Task: estimate the HSE06@PBE result for SnGeO₄(010) surface [P2₁/c, No. 14] (9.4 Å slab).
Answer: theoretical band gap 3.05 eV

Task: estimate the GGA-PBEsol result for CaLaIn₂ [I4/mmm, No. 139].
Answer: density of states within about 0.4 eV of the Fermi energy 0.662 states/eV per atom and CaIn–LaIn mixing energy (I4/mmm endmembers as reference) -7.810 meV per atom